First-principles data

## otherwise H-terminated Si(110), band of the umbrella of SiH3 bonded to Si (one mode per cell) at the reacting site after the step SiH4(g) → SiH3* + H* (at two bonded surface atoms (bare Si and bare Si)), 1.3 nm² supercell
rev-vdW-DF2 results
remark: the product may have lower forms
harmonic wavenumber: 837 cm-1